Computed values

Crystal	Space group	System	Functional	Remark	Result	lab value
monoclinic Cu3Sb (tricopper antimonide)	P21/c	-	PBEsol	-	magnetic moment 0.00 μ_B/atom	-
SrAg2Au4	I4/mmm	-	r2SCAN+rVV10	-	modulus of elasticity in shear 26 GPa; E-modulus 71 GPa	-
monoclinic Zr2O9As2	C2/m	-	DD-r2SCANH with spin-orbit coupling	-	lowest direct band-to-band transition energy minus band gap in DD-r2SCANH 0.00 eV	-
tetragonal Ta68CsS8	P4/mmm	-	PBEsol	-	atomic volume 18.9 Å³ per atom	-
hexagonal Pd6SmGe4	P-6m2	-	r2SCAN	4f moments left out	magnetic moment 0.00 μ_B/atom	-
monoclinic IrRuBaB2	C2/c	-	r2SCAN	-	modulus of elasticity in shear 61 GPa; E-modulus 162 GPa	-
tetragonal Sc2RbCsO4(001) slab	P4/nmm	-	r2SCAN+rVV10	-	surface formation energy 0.21 J/m^2	-
rhombohedral Mn3C2	R-3c	-	r2SCAN	-	magnetic moment 1.35 μ_B/atom	-
trigonal Th13O14Te12	P-3m1	-	r2SCAN+rVV10	-	atomic volume 24.7 Å³ per atom	-
rhombohedral In4Ni3Cs	R-3m	-	r2SCAN+rVV10	-	dominant facet family's share of the equilibrium crystal shape (ECS) area 81 %; Wulff shape elongation 1	-
rhombohedral FeMgLaSrO6	R3	neutral vacancy on the oxygen sublattice	r2SCAN+rVV10	-	net magnetic moment of the vacancy supercell relative to the pristine supercell 1.63 Bohr magnetons	-
Be15Al4O21	Cm	-	HSE06	-	theoretical band gap Eg 8.77 eV	-
tetragonal NbLi3S4	I41/amd	-	r2SCAN+rVV10	-	K0 49 GPa	-
triclinic TiO(SO4)·H2O	P-1	-	r2SCAN	-	calculated density 2.45 g/cm³; signed distance to the hull of all other phases (positive above) 19 meV atom⁻¹; atomisation energy per atom 4.80 eV atom⁻¹	TiOSO4(H2O) (orthorhombic): density 2.71 g/cm³ (298 K)
orthorhombic ZnSe2O5 (zinc diselenite)	Pbcn	-	r2SCAN	-	magnetic moment 0.00 μ_B/atom	-
tetragonal SnMgLi2Se4	I-42m	-	r2SCAN+rVV10	-	K0 37 GPa	-
BN	F-43m	(331) surface	r2SCAN+rVV10	may be polar	surface formation energy 4.35 J/m^2	-
Ba2SrNiNb2O9	P-3m1	-	r2SCAN, with faces that a learned potential relaxed and DFT didn't	-	5 nm particle formation energy from slabs optimized with a machine learning potential rather than DFT -2.830 eV atom⁻¹	-
orthorhombic YOF (yttrium oxyfluoride)	Pnma	(101) surface	r2SCAN	-	surface formation energy 0.97 J/m^2	-
spinel lithium molybdate	-	-	HSE06	-	theoretical band gap Eg 5.47 eV	-
KYS2	R-3m	P on S's site	the study of a defect (r2SCAN+rVV10, against HSE06's band edges)	-	formation energy of the defect with the Fermi level at mid-gap, under growth conditions that favour it 1.33 eV	-
orthorhombic Rh2TlO4(001) slab	Pnma	-	r2SCAN	-	electron work function 4.93 eV	-
orthorhombic PbYGe2(010) slab	Cmcm	-	LDA	-	surface formation energy 0.28 J/m^2	-
trigonal VLiSiS3	P-31m	-	HSE06	-	theoretical band gap Eg 3.33 eV	-